gaseous Cu(nacnac)(C2H4), name: (N,N'-dimethyl-2,4-pentanediiminato)(ethylene)copper | ωB97X-D3(BJ) | net Hirshfeld charge on the Cu atom 0.44 e | Hirshfeld charge on the N,N'-dimethyl-2,4-pentanediiminato ligand -0.34 e | Hirshfeld partial charge on the coordinated ethylene -0.10 e